Simulation summary

According to rev-vdW-DF2//r2SCAN+rVV10, the reaction O-H* + Ru(cymene)(chd) → O-Ru(chd)(cymene·H)* (Ru(cymene)(chd) = (1,3-cyclohexadiene)(p-cymene)ruthenium) on wurtzite-type CoO(0001) surface with a bridging OH coverage of 5.7 nm⁻² (model of the native oxide of Co) (A = 1.40 nm² per cell) (remark: r2SCAN+rVV10 missed its lab check on barriers; a lower path may exist; this method nearly closes the oxide's gap) has a surface reaction barrier starting from the adsorbed state of 1.70 eV and a transition-state energy relative to the separated reactants of 0.75 eV.